With GGA-PBEsol, we obtain for a (100) slab of LaAuAl$_{3}$ (I4mm, no. 107) (t$_{film}$ = 8.7 Å) a surface energy σ of 1.4 J m-2.